Computed values

| Crystal | Space group | Functional | Result |
|---|---|---|---|
| PbSc3Ti4NbO16 | P-1 | r2SCAN meta-GGA | mean atomic volume 13 A^3/atom |
| As7 Mg16 N24 Tc1 | P1, triclinic | r2SCANh | formation energy -0.6 eV per atom |
| Al1 B1 Cu2 S4 | I-4, tetragonal | the study of doping limits (r2SCAN, against HSE06's band edges) | VBM-referenced Fermi energy at the hole-doping limit -0.24 eV; E_CBM − E_pin for n-type doping 1.54 eV |
| Rb8K8Na7InAl8F48 | Fm-3m | r2SCAN meta-GGA | bulk elastic modulus 51 GPa |